Calculations on Mg4Ir5Ga3 [I-4m2, tetragonal] with DFT (r2SCAN) yield a ρ of 12.05 g/cm^3, an energy above the lowest-energy combination of other phases of 11 meV atom⁻¹, a cohesive energy Ec of 4.71 eV per atom and a density of states at the Fermi level of 0.26 per eV per atom.
With DFT (r2SCAN), we obtain for LaPt2AlGe [P4/nmm] an E_f of -1.12 eV per atom.
Calculations on GeNBr [P2_1, monoclinic] with r²SCAN+rVV10 yield an E_f of -0.38 eV per atom.
Calculations on Eu2ScNbO6 [C2/m, monoclinic] with DFT (r2SCAN) yield a modulus of rigidity (G) of 77 GPa and a Young's modulus E of 201 GPa.
With r²SCAN+rVV10, we obtain for Cs2NaTlF6 [Fm-3m, cubic] an average volume per atom of 17.7 Å^3/atom.
Calculations on KLi3Br4 [P6_3mc, hexagonal] with DFT (r2SCAN) yield a ρ of 2.61 g/cm^3, an energy above the lowest-energy combination of other phases of 58 meV atom⁻¹ and a cohesive energy Ec of 3.11 eV per atom.
With DFT (r2SCAN), we obtain for CsNiTe [Pnma, orthorhombic] an E_f of -0.62 eV per atom.
Calculations on LaCu3Se3 [R-3, rhombohedral] with r²SCANh yield a calculated Eg of 1.88 eV.
Calculations on LiMnPtGe [F-43m] with DFT (r2SCAN) yield a ρ of 9.65 g/cm^3, a cohesive energy Ec of 4.17 eV per atom and a density of states at the Fermi level of 0.211 per eV per atom.
With DFT (r2SCAN), we obtain for YMn2ReO6 [P2_1, monoclinic] a magnetic moment per atom of 0.00 μ_B/atom.
Calculations on Ce3TlC [Pm-3m, cubic] with DFT (r2SCAN) yield a magnetic moment per atom of 0.52 μ_B/atom.
Calculations on RbLuMgSe3 [Cmcm, orthorhombic] with r²SCAN+rVV10 yield a ρ of 5.08 g/cm^3 and a cohesive energy Ec of 4.32 eV per atom.
Calculations on V4W3Os5 [P4/mmm, tetragonal] with DFT (r2SCAN) yield a maximum local magnetic moment of 0.96 μ_B, a net magnetization of 0.00 T, a Fermi-level spin polarization magnitude of 0.0 % and a min(E_non-FM) − EFM of -1 meV per magnetic atom.
With HSE06 with spin-orbit coupling, we obtain for Pb2Sb2Te5 [P-3m1, trigonal] a ΔEg (smallest vertical gap minus band gap, HSE06 with SOC) of 0.05 eV and an Eg(HSE06) − Eg(HSE06+SOC) of -0.11 eV.
With r²SCAN+rVV10, we obtain for Cs3ScCl6 [Fm-3m, cubic] an E_f of -2.43 eV per atom.
Calculations on Ba2CoRuO6 [R3m, rhombohedral] with DFT (r2SCAN) yield a calculated Eg^dir of 0.44 eV.
With DFT (r2SCAN), we obtain for HfNF [I4/mmm, tetragonal] a ρ of 7.70 g/cm^3 and a cohesive energy Ec of 6.77 eV per atom.
Calculations on CaCoGe2 [Cmcm, orthorhombic] with DFT (r2SCAN) yield an E_f of -0.41 eV per atom.
Calculations on RbZn4As3 [P4/mmm, tetragonal] with DFT (r2SCAN) yield a ρ of 5.29 g/cm^3, an energy above the lowest-energy combination of other phases of -23 meV atom⁻¹ and a cohesive energy Ec of 2.30 eV per atom.
Calculations on HgCdS2 [P3m1, trigonal] with hybrid DFT (HSE06) yield a calculated Eg^dir of 1.15 eV.
With derived from HSE06 under pressure (with r²SCAN's cells and pressures), we obtain for K4MgZnSn2 [Pmma] an abs(∂Eg/∂ln V) (HSE06) of 0.19 eV.
Calculations on He2NiO2 [R-3m, rhombohedral] with r²SCAN+rVV10 yield a modulus of rigidity (G) of 19 GPa and a Young's modulus E of 46 GPa.
With r²SCAN linear response, we obtain for PrMnCo4 [P-6m2, hexagonal] (transition: Curie) a linear-response mean-field estimate of the Curie point of 2024 K, a paramagnetic Curie temperature θp from linear-response theory of 1687 K, a spin-wave bandwidth (linear response) of 1089 meV and a spin-wave stiffness D from linear response of 640 meV Å².
Calculations on Mg2AlV2O6 [C2/m] with r²SCAN+rVV10 yield a calculated Eg of 0.00 eV.